HSE06+BSE gives RbAsS2 (Cc) (+2% biaxial strain in the (010) plane) a binding energy of the first direct exciton of 1.025 eV and a lowest dipole-allowed exciton energy of 1.841 eV.